With r2SCAN, we obtain for the recoil ejection of SiO from the surface of Si0.5Ge0.5(100)-(2×1), with one H on each dimer atom, then modified (added O: 0.8 per nm²) (kick along the outward normal to the group SiO as a whole with ligands that it shared with its neighbours, which has 3 Si-Ge and 1 O-Si bonds to the surface and whose Si lies 2.83 Å below the highest atom, 1.22 nm² cell at 0 K) a mean length of its Si–Ge bonds with the surface prior to the kick of 2.39 Å, an O–Si bond length to the surface before the recoil of 1.65 Å, a Si-O bond length within the group before the kick of 1.65 Å and a total Bader charge of the group before recoil of -0.48 e.